{"formula": "Ga7AlP4As4", "sg": "R3m, No. 160", "case": "neutral vacancy on the As sublattice (VAs) (site 1 of 4), simulation box of 48 atoms", "xc": "GGA-PBEsol", "remark": "doubtful", "net spin magnetisation per cell [Bohr magnetons]": 0.500, "maximum site-projected spin moment [Bohr magnetons]": 0.052}